Formula	Case	Method	Remark	Result
perovskite-structured CaHfO3	pseudomorphic (001) layer, equibiaxial strain +2%, crystal symmetry P21/m	HSE06 on r2SCAN+rVV10 geometries	not checked against measurements	calculated E_gap 6.1 eV
tetragonal P42/nmc HfO2 with Ti substituting 6.25% of the cations	Hf30Ti2O64 SQS supercell, one configuration, matched to the polar phase's (001) plane at -2% biaxial strain, own lowest-energy orientation	r²SCAN	not checked against measurements; the tetragonal cell is distorted, and is tetragonal only on average	calculated E_gap (counting any defect levels) 3.9 eV
non-polar orthorhombic (Pbcn) HfO2 with Si on 12.5% of the cation sites, with the dopants filling adjacent cation planes in turn, normal to the polar phase's a axis	Hf28Si4O64 cell at its equilibrium lattice parameters	PBEsol	not checked against measurements	calculated E_gap (counting any defect levels) 4.2 eV
t-phase HfO2 (P42/nmc) with 3.12% Ca (cation-site basis) and 1.56% compensating O vacancies (O-site basis)	Hf31CaO63 SQS supercell, one configuration, matched to the polar phase's (111) plane at -1% biaxial strain, own lowest-energy orientation	r2SCAN+rVV10	not checked against measurements; the tetragonal cell is distorted, and is tetragonal only on average	calculated E_gap (counting any defect levels) 4.8 eV